Computed values

Calculations on tetragonal YSc2AlC (space group P4/mmm, tetragonal) with r2SCAN yield a DOS within ~0.2 eV of EF of 0.188 states/eV per atom, a Hill shear modulus of 80.37 GPa, a Young's modulus (Voigt–Reuss–Hill average) of 188.9 GPa, an elastic stiffness coefficient c11 of 205.8 GPa, an elastic stiffness coefficient c12 of 54.06 GPa and an elastic stiffness coefficient c13 of 32.86 GPa.